* Ba3SnS4 (No. 123): LDA hole mass (harmonic mean over directions) 0.235 m_e
* C9H5N (No. 2), +3% biaxial strain in the (010) plane: r²SCAN+D3(BJ) (remark: doubtful: the cell may not be fully relaxed) hole mass (harmonic mean over directions) 3.364 m_e
* Sn2SSeTe2 (No. 5), C2 order with 50% unlike pairs: PBEsol hole mass (harmonic mean over directions) 0.247 m_e, energy relative to the C2 order with 100% unlike pairs -2.927 meV/atom
* Li2BaSiO4 (I-42m), +2% biaxial strain in the (100) plane, other dimensions held: PBEsol hole mass (harmonic mean over directions) 1.272 m_e, median energy of the optical transitions 10.14 eV, energy relative to the unstrained cell 4.981 meV/atom, mean in-plane stress, positive in tension 3.522 GPa
* InBiS (No. 12): r²SCAN+D3(BJ) (remark: doubtful) hole mass (harmonic mean over directions) 0.219 m_e
* COTe (No. 160): r²SCAN+D3(BJ) hole mass (harmonic mean over directions) 1.518 m_e, shear modulus (Hill average) 4.07 GPa, Young's modulus (Hill average) 10.06 GPa, elastic constant C11 9.59 GPa, elastic constant C12 3.19 GPa
* Ca4PdS6 (No. 167): mBJ (remark: doubtful) hole mass (harmonic mean over directions) 0.768 m_e
* cinnabar-type mercury(II) selenide, at 1 GPa: r²SCAN+D3(BJ) hole mass (harmonic mean over directions) 1.364 m_e; vs expt.: HgSe (zinc blende, F-43m) at ambient pressure: hole mass 0.78 m_e (single value)